{"compound": "Ti3ZrO8", "space_group": "C222, no. 21", "system": "neutral missing O atom (site 3 of 3), 36-atom cell, from the pure elements", "method": "r²SCAN", "remark": "doubtful: it includes the strain energy of another functional's geometry", "defect formation energy [eV]": 5.58}
{"compound": "AlIn2P3", "space_group": "P3m1, no. 156", "system": "neutral missing In atom (site 2 of 2), 24-atom cell, from the pure elements", "method": "SCAN", "remark": "doubtful", "defect formation energy [eV]": 4.51}
{"compound": "Al2Zn3Pt3", "space_group": "Pm, no. 6", "system": "neutral missing Pt atom (site 2 of 3), 32-atom cell, from the pure elements", "method": "r²SCAN+SOC", "remark": "doubtful: it includes the strain energy of another functional's geometry", "defect formation energy [eV]": 1.58}
{"compound": "BaSb2O6", "space_group": "P-31m", "system": "neutral O vacancy, 27-atom cell, from the pure elements", "method": "GGA-PBE", "remark": "doubtful: it includes the strain energy of another functional's geometry", "defect formation energy [eV]": 2.98}
{"compound": "Ga3In2N5", "space_group": "R3m, no. 160", "system": "neutral Li at an interstitial site, 30-atom cell, from the pure elements", "method": "DFT-LDA", "remark": "doubtful: it includes the strain energy of another functional's geometry", "defect formation energy [eV]": 0.09}
{"compound": "AlGaO3", "space_group": "P1, no. 1", "system": "neutral missing O atom (site 3 of 6), 30-atom cell, from the pure elements", "method": "SevenNet-l3i5 (machine-learned potential)", "defect formation energy [eV]": 3.87}
{"compound": "In4AlPAs4", "space_group": "Cm", "system": "neutral As vacancy (site 2 of 4), 30-atom cell, from the pure elements", "method": "GGA-PBE", "remark": "doubtful", "defect formation energy [eV]": 2.30}
{"compound": "GeSb4Te4", "space_group": "P-3m1, no. 164", "system": "neutral missing Sb atom (3-fold site), 36-atom cell, from the pure elements", "method": "GGA-PBE", "remark": "doubtful", "defect formation energy [eV]": 1.46}
{"compound": "MgCl2", "space_group": "P42/mnm", "system": "neutral Mg interstitial, under -1% of biaxial strain in the (001) plane, 24-atom cell, Mg-rich", "method": "GGA-PBE", "defect formation energy [eV]": 3.03}
{"compound": "fcc Ti", "system": "neutral vacancy, 27-atom cell, from the pure elements", "method": "r²SCAN", "defect formation energy [eV]": 2.21, "measured": "Ti (P63/mmc): vacancy formation energy 1.27 eV"}
{"compound": "GaTe", "system": "neutral missing Te atom in a sheet, 36-atom cell, Ga-rich", "method": "GGA-PBEsol", "defect formation energy [eV]": 1.82}
{"compound": "Ga2CaP2", "space_group": "P63/mmc, no. 194", "system": "neutral missing Ca atom, 30-atom cell, from the pure elements", "method": "DFT-LDA", "remark": "doubtful: it includes the strain energy of another functional's geometry", "defect formation energy [eV]": 3.87}